First-principles data

According to DFT (PBEsol), monoclinic HfO8Ti2V (space group P2/m, monoclinic) has a mean nearest-neighbour (NN) distance of titanium for a coordination number of 6 of 1.965 angstrom.
At the DFT (PBEsol) level, monoclinic NbO8Ti3 (space group C2/m, monoclinic) shows a mean nearest-neighbour (NN) distance of titanium for a coordination number of 6 of 1.974 angstrom.